- Li₇USe₆ (space group R3, No. 146): DFT-r2SCAN avg. Bader vol. (Li) 3.9 Å³, avg. Bader vol. (U) 19.5 Å³, avg. Bader vol. (Se) 42.0 Å³